First-principles data

[TASK] NiCuO2(100) slab (#12), 7.2 Å thick film: density of states within about 0.2 eV of the Fermi level = 0.319 states/eV per atom, spin polarisation near the Fermi level = -33.49 %, largest spin moment on one atom = 1.655 μB
[HISS] SnCuZr(11-20) slab (#187), 8.8 Å thick film (remark: doubtful: it includes the strain energy of another functional's geometry): surface energy = 1.6 J/m2
[PET-OMat-S (machine-learned potential)] Al2V5 (#12): lowest optical phonon at the zone centre (negative if imaginary) = 151.0 cm⁻¹
[PET-OMat-S (machine-learned potential)] CaMgCu4Si2Se6Te2 (Cm): volume = 24 Å³/atom
[DFT (PBEsol)] AlV2Nb (#225), Ti-on-Nb substitution, 1 of 8 replaced: calculated gap between filled and empty levels = 0.000 eV
[r2SCAN meta-GGA] Hf2ZrC2N (P3m1), Nb substituting for Hf (next to 3 C and 3 N), 1 in 8: substitution energy = 1.3 eV
[DFT (PBEsol)] Nb5Ru (C2/m), Sc substituting for Nb (site 1 of 3), 1 in 20: substitution energy = 0.1 eV
[r2SCAN meta-GGA] HfPtPd2Te8 (P3m1), neutral Pd-on-Te antisite (site 2 of 8), 36-atom cell (remark: doubtful: the result may have an error that comes from the set-up or the analysis): mean outward shift of the defect site's first shell of neighbours = -0.087 Å
[DFT (PBEsol)] PtV2(110) slab (#139), 9.3 Å thick film: work function = 4.6 eV
[MS1] scheelite HfGeO4, Sr-on-Hf substitution, 1 of 4 replaced: net spin moment of the cell = 2 μB, largest spin moment on one atom = 0.275 μB
[DFT (PBEsol)] Sc3Ir6Al2Ga19 (P1), far pair (remark: doubtful: the cells may differ in a second way, such as a distortion that only some of them made, so their differences needn't come from the stated change): interaction energy of the pair (negative for attraction) = -0.295 eV
[DFT (PBEsol)] LaFe (P63/mmc), neutral Fe vacancy (site 1 of 2), 32-atom cell: mean outward shift of the defect site's first shell of neighbours = -0.105 Å, largest shift of a host atom = 0.105 Å
[PET-MAD-S 1.6 (machine-learned potential)] Ni12Hf2P7 (#174), W-on-Hf substitution (18-fold site), 1 of 4 replaced: substitution energy = 3.4 eV
[r²SCAN+SOC] Al9Cu2Ir (#123): density of states within about 0.4 eV of the Fermi level = 0.318 states/eV per atom
[r2SCAN meta-GGA] CuCd2GaS4 (Cm), Ge substituting for Ga, 1 in 4: substitution energy = 1.8 eV
[DFT-LDA] Hf2IrAl3 (R-3m), neutral Ir vacancy, 24-atom cell, from the pure elements: formation energy = 3.6 eV